Computed values

Crystal; Method; Remark; E_seg relative to the most stable bulk Ru site (negative = bound) [eV]
Cu diffusion along the Σ7 (21-30)[0001] symmetric tilt grain boundary in hcp Ru; r²SCAN; this method missed its lab check; -0.68